Calculated properties

| compound | system | functional | Ni effective coordination number | mean bond length at Ni sites [Å] | Zr effective coordination number | mean bond length at Zr sites [Å] | O effective coordination number | mean bond length at O sites [Å] |
|---|---|---|---|---|---|---|---|---|
| P21/c ZrO2 with 3.12% of the cations replaced by Ni, charge-balanced by O vacancies at 1.56% site concentration | fully relaxed, single Zr31NiO63 SQS | r2SCAN+rVV10 | 4.9 | 2.057 | 6.6 | 2.138 | 3.4 | 2.138 |